Simulation summary

Al2SbAs (space group P-4m2), interstitial Mn, an ordered alloy, with the pure elements as reservoirs | r²SCAN+rVV10 with HSE06 band edges (remark: a lower state may be missing; not checked against measurements) | formation energy (E_F = E_g/2) 1.21 eV | favored charge state for the Fermi level at the gap center 2 e
bare m-HfO2(001) surface, Si atom (in Cl3Si; bonded to 3 Cl, and to O of the surface) of reacted SiCl4 (split into Cl3Si (on Hf and O) and Cl (on Hf)), coverage 0.95 per nm² | PBEsol ΔSCF on r²SCAN+rVV10 geometries (remark: its lab check passed, but had no case like this; the surface is metastable, as it has a lower form; includes a rearrangement of the slab; other products may be lower) | BE(Si 2p3/2) relative to E_vac of the surface prior to adsorption (single-line experimental calibration) 108.91 eV
phosphorus-substituted Al0.67Sc0.33N in the wurtzite structure at an anion-site concentration of 4.17%, stress-free, one quasi-random Al32Sc16P2N46 cell, lowest unconstrained path found for polarization reversal in 48 formula units | DFT-PBEsol (remark: not checked against measurements) | transition-state energy for polarization switching, relative to the initial polar state 62.7 meV per formula unit
interstitial H near the interface of SiO2 on Si0.75Ge0.25(001) strained to Si, 0.9 Å into the amorphous SiO2 from interface 2, bonded to 1 O at charge +1, bonded to 1 Si at charge -1, Fermi level at the VBM of Si0.75Ge0.25, against H2 molecules | DFT-r2SCAN (remark: one site in one model; a lower state of another sort isn't counted; not checked against measurements) | ΔH_f (q = -1) 1.65 eV
amorphous In-Zn oxide (In:Zn = 1:1), H atom (neighbours Zn at 1.54 Å (which has 3 O), In at 1.92 Å (4 O); nearest O at 2.29 and 2.55 Å) at an O vacancy with one H 3.6 Å away (charge -1; as H on metal; the missing O was bonded to 1 In and 3 Zn; the metals nearest to the vacant site are In at 2.0 Å, Zn at 2.1 Å, In at 2.4 Å, In at 2.6 Å and Zn at 3.1 Å) | HSE06 on r²SCAN geometries (remark: such values missed their lab check, which had only other elements; a learned potential made the glass; it may ionize in a larger cell; metals trap two of the electrons, and in HSE06 such forms are almost never as stable as charge +1) | NQCC C_Q for ²H 0.072 MHz | EFG asymmetry parameter η 0.48
Ru(acac)2(CO)2 adsorbed on Al-terminated RuAl(100) precovered with 4.3 C2H5 per nm², 1.61 nm² cell, acac: acetylacetonate | RPBE//rev-vdW-DF2 (remark: the same calculation in rev-vdW-DF2 missed its lab check on clean surfaces) | adsorption energy ΔE_ads (exothermic negative) 2.83 eV
dissociation of adsorbed HCOOH into adsorbed COOH and H on CO-precovered Ir(211) (9.1 CO per nm²), 1.09 nm² cell | optB88-vdW//rev-vdW-DF2 (remark: the same calculation in rev-vdW-DF2 missed its lab check on clean surfaces' barriers; the clean surface's value is doubtful) | change in transition-state energy from the clean surface, with both energies relative to the gas 1.09 eV
amorphous indium gallium zinc oxide with an atomic ratio of In:Ga:Zn = 3:1:1, O atom (of a hydroxyl; neighbours In at 2.17 Å (which has 6 O), In at 2.18 Å (6 O); H at 0.979 Å; 0.98 Å from the defect) at interstitial H (charge -1; as a hydroxyl; nearest metals Ga at 2.6 Å, Ga at 2.7 Å, In at 2.7 Å, In at 2.8 Å and In at 3.2 Å) | r²SCAN ΔSCF (remark: a learned potential made the glass; metals trap two of the electrons, and in HSE06 such forms are almost never as stable as charge +1; without the cell's charged background, about 0.2 eV higher per unit of positive charge) | ΔBE(O 1s) relative to the O mean in the defect-free film 0.32 eV
pristine rutile SnO2(110), etch step *OH + *OH → *O + H2O(g) (H2O forming from OH and a neighbouring OH; once the site has reacted with 2 HCl), 1.29 nm² cell | RPBE//r²SCAN+rVV10 (remark: not checked against measurements; a better way to the gas may need less; sensitive to the slab's thickness; the initial surface may have a lower form) | overall activation energy (maximum energy rise from any state to any later state, desorption included) 2.52 eV
MoO2Cl2 at the H-terminated 4H-SiC(000-1) surface, one H atom per topmost C, coverage 1.02 per nm², intact | HSE06-D3//r²SCAN+rVV10 (remark: not checked against measurements; the gap nearly closes, so it's sensitive to the cell and method) | adsorbate binding energy E_b (more negative = stronger binding) -0.55 eV
α-cristobalite SiO2(101) surface with 4.9 single silanol groups per nm², band of the rock of CH3 bonded to C (mixed with the C-C stretch of CH3 bonded to C; the 3rd highest in wavenumber of 5 such; 6 modes per cell) at the reacting site after the step O-H* + Hf(OiPr)4 → O-Hf(OiPr)3* + iPrOH, 1.6 nm² cell | r²SCAN+rVV10 (remark: not checked against measurements; the product may have lower forms) | out-of-plane IR intensity per cell 0.7 km/mol
the aqueous cleavage of the Si-H bond of Si(SiH3)3-H (a cluster model of silicon) by water, 4 further explicit waters, in pure water, associative path | r²SCAN-D4/SMD//B3LYP-D4 (remark: this method missed its lab check) | largest free energy barrier at 25 °C measured from the reactants or any preceding minimum 111.1 kJ mol⁻¹ | decadic logarithm of the Eyring–Polanyi rate per bond in s⁻¹ at 25 °C in neat water -6.7
product complex of the gas-phase ligand exchange PtF6 + SiH3N(CH3)2 → Pt(N(CH3)2)F5 + SiH3F, triplet | ωB97X-D3(BJ) | Pt–F distance (bond broken in the reaction) 3.67 Å | platinum-fluorine bond order from Mayer analysis for the bond that the reaction breaks 0.00 | Si–N distance (bond broken in the reaction) 4.09 Å | silicon-nitrogen bond order from Mayer analysis for the bond that the reaction breaks 0.00 | Pt–N distance (bond formed in the reaction) 2.00 Å | Mayer bond order for the platinum–nitrogen bond established in the course of the reaction 0.68
β-gallium oxide (space group C2/m, monoclinic), Fe_Ga–In_Ga complex, charge +1, spin 2, on the Ga site with 6 O at a mean 2.00 Å and the Ga site with 6 O at a mean 2.00 Å, about C1 symmetry, nucleus: Ga with 6 O at 1.91 to 2.13 Å, 3.03 Å from the atom with the most spin | DFT-HSE06 (remark: the ground state is unsure; the isotropic part lacks core polarization) | principal value of A(⁶⁹Ga) closest to zero 9.61 MHz | ⁶⁹Ga principal hyperfine coupling constant (second largest in magnitude) 9.88 MHz | ⁶⁹Ga A-tensor eigenvalue of largest magnitude 12.8 MHz
antipolar orthorhombic (Pbca) ZrO2 with Y on 12.5% of the cation sites and compensating vacancies on 3.12% of the O sites, clamped to the polar phase's (001) plane at 0% biaxial strain, in its own lowest orientation, one quasi-random Zr28Y4O62 cell | r²SCAN+rVV10 (remark: not checked against measurements) | short lattice constant of the pseudocubic cell 5.095 Å | intermediate pseudo-cubic cell parameter 5.101 Å | longest pseudocubic lattice parameter 5.283 Å
N6Ta5 (space group P6_3/mcm, hexagonal), H hopping between interstitial positions, no tunneling, direction unspecified | r²SCAN + harmonic transition-state theory (remark: not checked against measurements; the real crystal is probably full of vacancies, unlike this ideal one; most of the impurity would be trapped at vacancies, so a measured diffusivity would be lower) | diffusivity of deuterium relative to protium at 100 °C 0.20 | diffusivity of deuterium relative to protium at 400 °C 0.39 | diffusivity of deuterium relative to protium at 800 °C 0.53
Eu-doped polar orthorhombic HfO2 (Pca2₁) with Eu on 18.8% of cation sites and charge-compensating vacancies on 4.69% of O sites, stress-free, one quasi-random Hf26Eu6O61 cell, single domain, axis 1 the long one and 3 along the polarization as counted from fluorite | DFT-r2SCAN (remark: not checked against measurements; the polar phase is strongly distorted; a more distorted form of the stress-free polar phase is lower) | second-order elastic constant C44 61 GPa | second-order elastic constant C55 54 GPa | second-order elastic constant C66 69 GPa
bare hexagonal La2O3(0001), O atom (bonded to H and C, and to La of the surface; donating an H bond to O) of intact adsorbed hexafluoroacetylacetone (enol), coverage 0.83 per nm² | r²SCAN+rVV10 | O-H bond distance 1.00 Å | O-C bond distance 1.42 Å | distance from adsorbate O to the bonded surface La atom 2.64 Å | H···O distance of the donated hydrogen bond 1.66 Å | height above the topmost non-hydrogen atom of the adsorbate-free surface 1.8 Å
wurtzite AlN (space group P63mc), Ca on Al's site next to Y on Al's site, charge +1, spin 1, about Cs symmetry, nucleus: N with 4 Al at 1.86 to 1.90 Å, 2.79 Å from the atom with the most spin, mean of 2 alike | PBEsol on HSE06 geometries (remark: the sign means little, as η is near 1) | ¹⁴N nuclear quadrupole coupling constant 0.12 MHz
bixbyite In2O3 (space group Ia-3), interstitial N, charge +3, no free-carrier scattering, 1e20 defects/cm³ | PBEsol (partly with r²SCAN force constants) + T-matrix and Boltzmann transport (remark: the same calculation in r2SCAN missed its lab check on dopants that give free carriers; the defect's scattering is probably a little low; rough, as an atom is too loosely held to be harmonic) | lattice thermal conductivity suppression (1 − κ_L/κ_L,0) at room temperature 31 % | Δ(1/κ) at room temperature 34 m K/kW
near-interface Si dangling bond backed by three O, SiO2 on Si0.5Ge0.5(001) strained to Si, 3.6 Å into the amorphous SiO2 from interface 2, total charge 0, reaction: Si-H + HF → Si-F + H2 | DFT-HSE06 (remark: one path at one site in one model; the reactants have a lower arrangement; not checked against measurements) | forward activation energy 1.19 eV | reaction energy (negative = exothermic) -1.48 eV
germanium, Ga_Ge–S_Ge complex, at the measured lattice, charge 0, spin 1/2, about C3v symmetry, nucleus: Ge with 3 Ge at 2.45 to 2.46 Å and 1 S at 2.48 Å, with the most spin, mean of 3 alike | r²SCAN on HSE06 geometries (remark: the cell is far too small for this state; sensitive to the k-mesh) | atomic spin population (Voronoi partitioning) 0.110 electrons
solid In2(C7H17N2O)2(Me)4 (C7H17N2O has SMILES CN(C)CC([O-])CN(C)C), molecular crystal, space group P-1, 1 formula unit per primitive cell, an ordered model of a disordered crystal | r²SCAN-D4//rev-vdW-DF2 (remark: the same calculation in rev-vdW-DF2 missed its lab check on differences between like compounds; melting and decomposition are ignored; this method overstates metal-organics' vapor pressures, on average over tenfold; a very soft mode may overstate the entropy and pressure) | common logarithm of the equilibrium vapor pressure in Pa at 150 °C 1.6
bare Ru(0001), band of the twist of CH2 bonded to O and Ru (mixed with the rock of CH2 bonded to O and Ru; one mode per cell) at the reacting site after the step OMe* → H2C=O* + H* (earlier: OMe is adsorbed alone), 1.0 nm² cell | rev-vdW-DF2 (remark: such values missed their lab check in r2SCAN+rVV10; the product may have lower forms) | harmonic frequency 1132 cm-1
V_O-2H complex in a-InGaZnO with In:Ga:Zn = 3:1:2, mean over sites | HSE06 + transition-state theory with r²SCAN prefactors (remark: a learned potential made the glass; not checked against measurements; a larger cell would probably lower r2SCAN's barrier at most sites) | log10 hop frequency per second over the lowest barrier taking two H bonded to metals to H2, charge 0, 100 °C -1.9 | log10 hop frequency per second over the lowest barrier taking two H bonded to metals to H2, charge 0, 250 °C 2.2 | log10 hop frequency per second over the lowest barrier taking two H bonded to metals to H2, charge 0, 400 °C 4.6
a free-standing (001) film of 6 cation layers cut from polar orthorhombic (Pca21) ZrO2, polar axis c, 1×2 cell, with 2 × (OH⁻ added on the positive face and H⁺ added on the negative face), doped with 1 Ba for Zr and 1 O vacancy per 53 Å² cell, dopants in the middle layers | one-shot HSE06 on r²SCAN+rVV10 orbitals and geometries (remark: not checked against measurements) | dopant solution energy per Ba atom, rock-salt BaO consumed and monoclinic ZrO2 released 0.277 eV per Ba
Mo((CH3)3CN)2(N(CH3)2)2 adsorbed on Mo(321) precovered with 5.4 Si per nm², 1.67 nm² cell | rev-vdW-DF2 (remark: this method missed its lab check on clean surfaces; an adsorbed state may be short-lived; the clean surface was searched harder than the layer) | ΔΔE_ads vs. clean surface (positive = weaker binding) 1.72 eV
MgZnO2 (space group Pmc21), Nb on Zn's site, an ordered alloy | DFT-HSE06 | nearest-neighbour distance d_NN of Nb (neighbour: O), charge +3 1.85 Å | displacement of Nb from the lattice site in charge state +3 0.08 Å | nearest-neighbour distance d_NN of Nb (neighbour: O), charge +2 1.91 Å | displacement of Nb from the lattice site in charge state +2 0.24 Å | nearest-neighbour distance d_NN of Nb (neighbour: O), charge +1 2.02 Å | displacement of Nb from the lattice site in charge state +1 0.31 Å
Zr in place of one Si atom 2.1 Å below the Sc-terminated ScSi(010) surface, axes c < a < b, Zr relaxes off the site | r²SCAN+rVV10 on rescaled rev-vdW-DF2 geometries (remark: the same calculation in rev-vdW-DF2 missed its lab check on pure metals; a host atom moved far off its site) | energy to replace one silicon atom with zirconium using the elemental solids as reservoirs 3.14 eV
In-Ga-O in the amorphous phase (In:Ga at. ratio 1:5), O atom (neighbours Ga at 1.82 Å (which has 4 O), In at 2.12 Å (6 O), In at 2.20 Å (6 O)), defect-free, quenched sample 7, 1 eV broadening, energy scale calibrated to ZnO's measured peak | LAK with a full core hole on r²SCAN geometries (remark: such values missed their lab check; a learned potential made the glass) | O K-edge absorption onset at a cross section of 0.25 Mb 531.91 eV | intensity-weighted mean energy of the O K-edge absorption (528–548 eV) 538.60 eV | O K-edge XAS peak position (1st of 4 peaks) 533.6 eV | position of the 2nd of 4 oxygen K-edge absorption peaks 536.2 eV | O K-edge XANES peak position (peak 3 of 4) 539.0 eV | O K-edge XAS peak position (4th of 4 peaks) 544.3 eV
Si3Ge:Tl (P-4m2, 4.17% of Si sites, [Tl] = 1.5×10²¹ cm⁻³), ordered alloy, periodic array of neutral dopants, site beside 2 Si and 2 Ge, at the undoped r2SCAN lattice, site symmetry mm2, no spin-orbit coupling | DFT-r2SCAN (remark: not checked against measurements; another form is close in energy, and other methods may prefer it) | hole–dopant scattering potential (rms matrix element × cell volume) for states 0.81 Å⁻¹ apart and 0.34 eV from the band edge 180 eV Å³
layered hexagonal (held flat) AlN with Mg on 16.7% of the cation sites and Si on 16.7% of the cation sites, clamped to the wurtzite phase's (0001) plane at -1% biaxial strain, one quasi-random Al32Mg8Si8N48 cell | DFT (LDA) (remark: not checked against measurements) | energy relative to the wurtzite film 476.1 meV per formula unit